In the lab, Fe (Im-3m) shows a shear modulus of 80 GPa (99.9+% purity), a Young's modulus of 210 GPa (welded) and a C11 of 237 GPa (α, bcc, single crystal, 298 K). Calculations on bcc Fe (Im-3m) with DFT-PBEsol yield a D(E) averaged from about 0.2 eV below to about 0.2 eV above E_F of 0.928 states/eV per atom, an average Fermi velocity of 4.072 10⁵ m/s, a spin polarisation of the electronic states near the Fermi level of 47.64 %, a G_H of 100.3 GPa, an E_Hill of 261.6 GPa and a C11 of 322.1 GPa.
With DFT-PBE, we obtain for a sheet of BiSbIBr5 (+2.25% biaxial strain in its plane) an average nearest-neighbour interatomic distance of 2.882 Å, a thickness t measured between outermost atomic centres of 3.511 Å, a minimum first-shell coordination distance d_min of Sb of 2.811 Å and a longest Sb bond length in the first coordination shell of 3.066 Å.